## LaSi2 (I41/amd, tetragonal), Vac_{La}–N_{i} pair
PBEsol results
remark: not checked against measurements
formation energy relative to that of N's most stable site (extreme La-rich limit, where a native defect costs no energy): 3.45 eV
formation energy relative to that of N's most stable site (extreme Si-rich limit, where a native defect costs no energy): 0.06 eV
formation energy relative to that of N's most stable site (chemical potentials midway between their two extremes): 1.52 eV

## Ru2Si (Pnma, orthorhombic), Vac_{Ru}–N_{i} pair, vacancy on the 4c Ru site whose nearest neighbor is Si at 2.45 Å
r²SCAN results
remark: not checked against measurements
formation energy relative to that of N's most stable site (extreme Ru-rich limit, where a native defect costs no energy): 0.95 eV
formation energy relative to that of N's most stable site (extreme Si-rich limit, where a native defect costs no energy): 0.25 eV
formation energy relative to that of N's most stable site (chemical potentials midway between their two extremes): 0.60 eV